Calculated properties

Task: estimate the r2SCAN+U result for RbLiO in Cmce.
Answer: lithium-7 quadrupolar coupling 0.586 MHz

Task: estimate the r2SCAN+U result for Li2NiO3 in C2/m.
Answer: lithium-7 quadrupolar coupling 0.184 MHz

Q: What does r2SCAN+U give for KLiO in P4/nmm?
A: The lithium-7 quadrupolar coupling is 0.888 MHz.

Q: What does r2SCAN+U give for LiAcMo3O8 in P3m1?
A: The lithium-7 quadrupolar coupling is 0.235 MHz.

Q: What does r2SCAN+U give for CsLiMoO4 in R3?
A: The lithium-7 quadrupolar coupling is 0.384 MHz.

Task: estimate the r2SCAN+U result for LiCoO2 in R-3m.
Answer: lithium-7 quadrupolar coupling 0.846 MHz

Q: What does r2SCAN+rVV10 give for Li7CBr3 in P6/mmm?
A: The lithium-7 quadrupolar coupling is 0.625 MHz.

Task: estimate the r2SCAN+U result for LiCuO in I4/mmm.
Answer: lithium-7 quadrupolar coupling 0.241 MHz

Task: estimate the r2SCAN+U result for Li2CoO2F in Cm.
Answer: lithium-7 quadrupolar coupling 0.161 MHz